Relaxed structures from a DFT study of NiCl adsorbed on Ni/Si-terminated NiSi(111) precovered with 3.5 N(CH3)2 per nm²

They can include metastable forms and reference structures, such as a clean host or a free molecule. Learned potentials proposed many of the starting structures, and made any amorphous part.

A slab (C8ClH24N4Ni43Si48), relaxed in rev-vdW-DF2 with the first 51 atoms held:
128
Lattice="12.2077 0 0 -3.6401 9.4845 0 0 0 25" pbc="T T F"
Si 10.925 0.632 6
Si 5.643 3.794 6
Si 0.36 6.955 6
Ni 10.224 2.833 6.214
Ni 4.942 5.995 6.214
Ni -0.341 9.156 6.214
Si 5.426 0.475 6.349
Si 0.144 3.637 6.349
Si 7.069 6.798 6.349
Si 1.746 1.488 6.425
Si 8.671 4.65 6.425
Si 3.389 7.811 6.425
Ni 3.874 2.291 6.56
Ni -1.409 5.453 6.56
Ni 5.516 8.614 6.56
Si 8.455 1.331 6.774
Si 3.172 4.492 6.774
Si -2.11 7.654 6.774
Ni 6.365 2.25 7.511
Ni 1.083 5.412 7.511
Ni 8.008 8.573 7.511
Ni -0.119 1.743 7.78
Ni 6.806 4.905 7.78
Ni 1.523 8.066 7.78
Si 9.998 2.662 8.517
Si 4.716 5.824 8.517
Si -0.567 8.985 8.517
Ni 2.372 1.702 8.731
Ni 9.297 4.863 8.731
Ni 4.015 8.025 8.731
Si 6.102 0.357 8.942
Si 4.499 2.505 8.866
Si 0.82 3.518 8.942
Si -0.783 5.667 8.866
Si 7.745 6.68 8.942
Si 6.142 8.828 8.866
Ni 8.229 1.16 9.077
Ni 2.947 4.321 9.077
Ni -2.336 7.483 9.077
Si 0.603 0.2 9.291
Si 7.528 3.361 9.291
Si 2.246 6.522 9.291
Ni 10.721 1.119 10.028
Ni 5.438 4.28 10.028
Ni 0.156 7.441 10.028
Ni 4.236 0.612 10.296
Ni -1.046 3.773 10.296
Ni 5.879 6.934 10.296
Si 2.147 1.531 11.033
Si 9.072 4.692 11.033
Si 3.789 7.854 11.033
Ni 6.723 0.568 11.243
Ni 1.433 3.725 11.242
Ni 8.332 6.893 11.311
Si 3.588 4.518 11.426
Si -0.111 5.545 11.434
Si -1.716 7.674 11.426
Si 8.875 1.35 11.463
Si 5.173 2.382 11.477
Ni 7.329 3.148 11.544
Si 6.787 8.713 11.473
Ni 0.389 0.003 11.56
Ni 2.033 6.327 11.559
Si 1.347 8.546 11.749
Si -0.334 2.216 11.762
Si 6.584 5.365 11.768
Ni 4.475 6.326 12.618
Ni -0.786 9.462 12.611
Ni 9.725 3.105 12.748
Ni 3.278 2.606 12.846
Ni -1.995 5.745 12.807
Ni 4.926 8.974 12.913
Si 6.519 0.303 13.617
Si 1.223 3.412 13.601
Ni 0.471 5.665 13.624
Ni 5.728 2.546 13.693
Si 8.158 6.56 13.694
Ni 7.427 8.811 13.654
Si 7.797 3.401 13.846
Si 0.95 0.2 13.883
Ni -0.531 1.882 13.919
Ni 6.35 5.089 13.943
Si 2.56 6.399 13.894
Ni 1.144 8.195 13.916
Si 4.188 4.375 13.991
Si -1.009 7.48 13.98
Si 4.137 0.971 14.323
Si 9.547 1.056 14.312
Si -1.102 4.159 14.316
Si 5.776 7.343 14.335
Ni -2.833 7.844 15.191
N 3.814 1.027 16.025
N 9.229 1.089 16.03
H 7.118 1.188 16.016
H 2.56 2.719 15.952
N -1.27 4.246 16.041
N 5.461 7.155 16.044
H 3.521 7.978 16.028
H 8.841 4.005 16.087
H 11.283 0.742 16.43
H 0.805 4.498 16.366
H 1.429 8.864 16.43
H 7.388 6.419 16.52
C 4.144 7.306 16.631
C 7.962 1.245 16.717
C 2.966 2.006 16.683
C 9.666 4.33 16.738
H 3.619 6.33 16.724
C -0.144 4.558 16.916
C 4.429 0.098 16.966
C 10.334 0.883 16.965
C 6.388 6.5 16.962
H 9.468 5.366 17.064
H 2.12 1.508 17.193
H 7.887 2.219 17.239
H 6.037 5.482 17.224
H -0.242 5.58 17.326
Cl -2.46 7.977 17.299
H 3.542 2.576 17.439
H 7.837 0.455 17.479
H 0.016 9.008 17.505
H 9.676 3.687 17.636
H 4.232 7.728 17.649
H 6.516 9.462 17.574
H 5.047 0.646 17.704
H 10.45 1.74 17.652
H -0.112 3.844 17.761
H 6.478 7.087 17.893

A slab (C8ClH24N4Ni43Si48), relaxed in rev-vdW-DF2 with the first 51 atoms held:
128
Lattice="12.2077 0 0 -3.6401 9.4845 0 0 0 25" pbc="T T F"
Si 10.925 0.632 6
Si 5.643 3.794 6
Si 0.36 6.955 6
Ni 10.224 2.833 6.214
Ni 4.942 5.995 6.214
Ni -0.341 9.156 6.214
Si 5.426 0.475 6.349
Si 0.144 3.637 6.349
Si 7.069 6.798 6.349
Si 1.746 1.488 6.425
Si 8.671 4.65 6.425
Si 3.389 7.811 6.425
Ni 3.874 2.291 6.56
Ni -1.409 5.453 6.56
Ni 5.516 8.614 6.56
Si 8.455 1.331 6.774
Si 3.172 4.492 6.774
Si -2.11 7.654 6.774
Ni 6.365 2.25 7.511
Ni 1.083 5.412 7.511
Ni 8.008 8.573 7.511
Ni -0.119 1.743 7.78
Ni 6.806 4.905 7.78
Ni 1.523 8.066 7.78
Si 9.998 2.662 8.517
Si 4.716 5.824 8.517
Si -0.567 8.985 8.517
Ni 2.372 1.702 8.731
Ni 9.297 4.863 8.731
Ni 4.015 8.025 8.731
Si 6.102 0.357 8.942
Si 4.499 2.505 8.866
Si 0.82 3.518 8.942
Si -0.783 5.667 8.866
Si 7.745 6.68 8.942
Si 6.142 8.828 8.866
Ni 8.229 1.16 9.077
Ni 2.947 4.321 9.077
Ni -2.336 7.483 9.077
Si 0.603 0.2 9.291
Si 7.528 3.361 9.291
Si 2.246 6.522 9.291
Ni 10.721 1.119 10.028
Ni 5.438 4.28 10.028
Ni 0.156 7.441 10.028
Ni 4.236 0.612 10.296
Ni -1.046 3.773 10.296
Ni 5.879 6.934 10.296
Si 2.147 1.531 11.033
Si 9.072 4.692 11.033
Si 3.789 7.854 11.033
Ni 1.434 3.74 11.248
Ni 8.366 6.901 11.212
Ni 6.717 0.58 11.281
Si 8.868 1.378 11.442
Si 5.19 2.397 11.395
Si 3.582 4.544 11.393
Si -0.119 5.548 11.422
Si -1.703 7.683 11.421
Si 6.804 8.71 11.46
Ni 0.38 0.012 11.584
Ni 7.329 3.211 11.643
Ni 2.035 6.327 11.559
Si -0.324 2.223 11.745
Si 6.611 5.401 11.79
Si 1.319 8.535 11.815
Ni 4.505 6.32 12.632
Ni -0.771 9.46 12.618
Ni 9.767 3.166 12.698
Ni 3.312 2.586 12.766
Ni -1.977 5.735 12.849
Ni 4.938 8.897 12.849
Si 8.213 6.634 13.537
Si 6.541 0.329 13.622
Ni 5.737 2.45 13.614
Si 1.288 3.354 13.601
Ni 0.476 5.612 13.607
Ni 7.393 8.806 13.689
Si 0.95 0.003 13.935
Ni -0.466 1.795 13.895
Si 4.273 4.316 13.877
Si 2.573 6.195 13.917
Si -1.023 7.49 13.942
Si 9.533 1.181 13.97
Ni 6.438 5.013 14.001
Si 7.889 3.067 14.108
Ni 1.148 8.216 14.058
Si -1.009 4.055 14.341
Si 4.044 1.035 14.351
Si 5.87 7.261 14.36
Ni 3.601 8.008 14.838
N 7.478 4.097 15.613
H 9.032 5.551 15.695
N 3.441 1.232 15.982
N 5.212 7.478 16.045
H 6.081 2.558 16.107
H 3.778 3.319 16.071
N -1.059 4.054 16.09
H -0.066 5.917 16.23
H 4.606 5.466 16.293
H -0.697 8.686 16.327
H 5.928 9.462 16.259
H 10.133 2.222 16.363
C 8.309 5.06 16.356
Cl 2.018 8.188 16.401
C 3.242 2.524 16.608
H 2.166 2.801 16.624
C 6.74 3.281 16.608
C 2.852 0.185 16.803
H 7.658 5.831 16.8
C 10.814 2.897 16.902
C -0.376 5.077 16.867
C 4.849 6.345 16.906
C 5.651 8.603 16.884
H 1.774 0.39 16.973
H -0.492 2.313 17.181
H 7.456 2.722 17.24
H 8.855 4.559 17.17
H 6.133 3.928 17.258
H 0.535 4.673 17.353
H 3.969 6.609 17.515
H 6.534 8.314 17.485
H 5.685 6.092 17.583
H 4.834 8.898 17.564
H 3.609 2.51 17.653
H -1.039 5.466 17.666
H 3.355 0.134 17.787
H 10.321 3.213 17.84

A slab (C8ClH24N4Ni43Si48), relaxed in rev-vdW-DF2 with the first 51 atoms held:
128
Lattice="12.2077 0 0 -3.6401 9.4845 0 0 0 25" pbc="T T F"
Si 10.925 0.632 6
Si 5.643 3.794 6
Si 0.36 6.955 6
Ni 10.224 2.833 6.214
Ni 4.942 5.995 6.214
Ni -0.341 9.156 6.214
Si 5.426 0.475 6.349
Si 0.144 3.637 6.349
Si 7.069 6.798 6.349
Si 1.746 1.488 6.425
Si 8.671 4.65 6.425
Si 3.389 7.811 6.425
Ni 3.874 2.291 6.56
Ni -1.409 5.453 6.56
Ni 5.516 8.614 6.56
Si 8.455 1.331 6.774
Si 3.172 4.492 6.774
Si -2.11 7.654 6.774
Ni 6.365 2.25 7.511
Ni 1.083 5.412 7.511
Ni 8.008 8.573 7.511
Ni -0.119 1.743 7.78
Ni 6.806 4.905 7.78
Ni 1.523 8.066 7.78
Si 9.998 2.662 8.517
Si 4.716 5.824 8.517
Si -0.567 8.985 8.517
Ni 2.372 1.702 8.731
Ni 9.297 4.863 8.731
Ni 4.015 8.025 8.731
Si 6.102 0.357 8.942
Si 4.499 2.505 8.866
Si 0.82 3.518 8.942
Si -0.783 5.667 8.866
Si 7.745 6.68 8.942
Si 6.142 8.828 8.866
Ni 8.229 1.16 9.077
Ni 2.947 4.321 9.077
Ni -2.336 7.483 9.077
Si 0.603 0.2 9.291
Si 7.528 3.361 9.291
Si 2.246 6.522 9.291
Ni 10.721 1.119 10.028
Ni 5.438 4.28 10.028
Ni 0.156 7.441 10.028
Ni 4.236 0.612 10.296
Ni -1.046 3.773 10.296
Ni 5.879 6.934 10.296
Si 2.147 1.531 11.033
Si 9.072 4.692 11.033
Si 3.789 7.854 11.033
Ni 6.719 0.581 11.195
Ni 8.362 6.897 11.246
Ni 1.435 3.751 11.288
Si 8.858 1.364 11.432
Si 3.59 4.554 11.443
Si -0.09 5.563 11.393
Si -1.696 7.702 11.409
Si 6.802 8.71 11.44
Si 5.163 2.389 11.453
Ni 7.312 3.171 11.585
Ni 2.059 6.375 11.622
Ni -3.245 9.483 11.552
Si 6.593 5.386 11.745
Si -0.315 2.219 11.779
Si 1.328 8.565 11.787
Ni 9.745 3.14 12.661
Ni 4.452 6.34 12.719
Ni -0.786 9.48 12.676
Ni 3.287 2.597 12.83
Ni -1.959 5.746 12.805
Ni 4.905 8.887 12.86
Si 6.541 0.386 13.53
Ni 0.519 5.598 13.569
Si 8.2 6.514 13.59
Ni 7.459 8.773 13.614
Ni 5.728 2.542 13.679
Si 1.242 3.358 13.657
Si 0.934 0.188 13.88
Si 9.567 1.019 13.941
Ni 6.369 5.037 13.897
Si -0.991 7.465 13.89
Ni -0.533 1.884 13.975
Si 7.806 3.342 13.962
Si 4.194 4.349 13.992
Ni 1.154 8.209 13.988
Si 2.602 6.287 14.142
Si -1.092 4.191 14.32
Si 4.171 1 14.366
Si 5.896 7.273 14.354
Ni 9.496 2.731 15.269
N 2.181 7.393 15.596
H 3.773 8.816 15.701
H 9.191 5.725 15.971
N 3.885 1.12 16.081
N -1.514 4.238 16.084
H 0.67 5.984 16.082
N 5.851 7.233 16.097
H -1.22 9.088 16.227
H 4.684 5.481 16.345
C 3.006 8.364 16.338
H 7 9.001 16.281
H 5.448 2.512 16.396
H 0.043 2.888 16.581
C 1.324 6.706 16.587
C 9.904 5.312 16.698
H 2.351 9.164 16.721
C 2.798 0.47 16.791
C 4.522 2.162 16.877
C 5.417 6.093 16.891
C 6.632 8.169 16.897
H 1.948 1.162 16.966
H 3.848 3.034 17.019
Cl 8.456 2.07 17.073
C -0.598 3.636 17.07
H -1.648 6.129 17.055
H 0.702 7.446 17.116
H 6.266 5.435 17.165
H 3.504 7.88 17.192
H 1.951 6.175 17.329
H 7.506 7.664 17.355
H 0.041 4.408 17.534
H 9.338 4.903 17.552
H 6.012 8.595 17.707
H 3.146 0.112 17.779
H 4.947 6.441 17.83
H 4.785 1.768 17.875
H -1.187 3.137 17.856

A slab (C8ClH24N4Ni43Si48), relaxed in rev-vdW-DF2 with the first 51 atoms held:
128
Lattice="12.2077 0 0 -3.6401 9.4845 0 0 0 25" pbc="T T F"
Si 10.925 0.632 6
Si 5.643 3.794 6
Si 0.36 6.955 6
Ni 10.224 2.833 6.214
Ni 4.942 5.995 6.214
Ni -0.341 9.156 6.214
Si 5.426 0.475 6.349
Si 0.144 3.637 6.349
Si 7.069 6.798 6.349
Si 1.746 1.488 6.425
Si 8.671 4.65 6.425
Si 3.389 7.811 6.425
Ni 3.874 2.291 6.56
Ni -1.409 5.453 6.56
Ni 5.516 8.614 6.56
Si 8.455 1.331 6.774
Si 3.172 4.492 6.774
Si -2.11 7.654 6.774
Ni 6.365 2.25 7.511
Ni 1.083 5.412 7.511
Ni 8.008 8.573 7.511
Ni -0.119 1.743 7.78
Ni 6.806 4.905 7.78
Ni 1.523 8.066 7.78
Si 9.998 2.662 8.517
Si 4.716 5.824 8.517
Si -0.567 8.985 8.517
Ni 2.372 1.702 8.731
Ni 9.297 4.863 8.731
Ni 4.015 8.025 8.731
Si 6.102 0.357 8.942
Si 4.499 2.505 8.866
Si 0.82 3.518 8.942
Si -0.783 5.667 8.866
Si 7.745 6.68 8.942
Si 6.142 8.828 8.866
Ni 8.229 1.16 9.077
Ni 2.947 4.321 9.077
Ni -2.336 7.483 9.077
Si 0.603 0.2 9.291
Si 7.528 3.361 9.291
Si 2.246 6.522 9.291
Ni 10.721 1.119 10.028
Ni 5.438 4.28 10.028
Ni 0.156 7.441 10.028
Ni 4.236 0.612 10.296
Ni -1.046 3.773 10.296
Ni 5.879 6.934 10.296
Si 2.147 1.531 11.033
Si 9.072 4.692 11.033
Si 3.789 7.854 11.033
Ni 6.716 0.575 11.28
Ni 1.42 3.733 11.261
Ni 8.367 6.907 11.261
Si 8.865 1.385 11.435
Si 5.189 2.39 11.444
Si 3.576 4.512 11.399
Si -0.11 5.548 11.413
Si -1.697 7.702 11.421
Ni 2.048 6.327 11.55
Si 6.806 8.71 11.457
Ni 0.383 0.011 11.567
Ni 7.327 3.19 11.595
Si 6.636 5.389 11.737
Si -0.358 2.219 11.771
Si 1.315 8.539 11.822
Ni 4.508 6.291 12.576
Ni 9.713 3.16 12.737
Ni -0.786 9.475 12.678
Ni 3.288 2.601 12.783
Ni -1.968 5.74 12.829
Ni 4.938 8.874 12.84
Si 6.56 0.384 13.631
Si 1.245 3.36 13.616
Ni 0.508 5.636 13.581
Si 8.211 6.529 13.643
Ni 5.739 2.511 13.693
Ni 7.391 8.765 13.678
Si 0.906 0.081 13.896
Si 9.498 1.173 13.923
Ni -0.526 1.846 13.941
Si 4.256 4.328 13.937
Ni 6.449 4.96 13.881
Si 2.607 6.229 13.905
Si -0.977 7.473 13.909
Ni 1.18 8.22 14.064
Si -1.062 4.138 14.321
Si 5.861 7.18 14.314
Si 4.077 1.066 14.357
Si 7.839 3.043 14.412
Ni 3.615 8.057 14.853
N 3.607 1.248 16.019
N -1.083 4.407 16.049
N 5.213 7.385 16.008
N 8.076 3.234 16.14
H 9.529 5.783 16.063
H 6.556 4.659 16.239
H -1.288 9.033 16.158
H 6.242 9.228 16.216
H 4.947 2.842 16.292
H 4.363 5.456 16.31
H 9.688 1.901 16.415
H 0.522 3.083 16.417
Cl 1.98 8.18 16.392
C -1.789 5.522 16.652
H -1.141 6.423 16.726
C 2.74 0.368 16.78
C 5.85 8.417 16.842
C 4.264 2.214 16.879
C 0.008 3.931 16.891
C 7.24 4.126 16.915
C 4.734 6.31 16.893
C 8.905 2.409 16.996
H 0.751 4.731 17.083
H 1.875 0.928 17.188
H 3.521 2.871 17.375
H 6.694 7.979 17.408
H 8.295 1.645 17.519
H 7.839 4.88 17.459
H 3.905 6.694 17.509
H 5.543 5.974 17.561
H 5.115 8.822 17.556
H -0.35 9.398 17.626
H 4.854 1.703 17.667
H 6.639 3.57 17.661
H 10.098 5.261 17.677
H 9.407 3.026 17.761
H -0.386 3.588 17.867
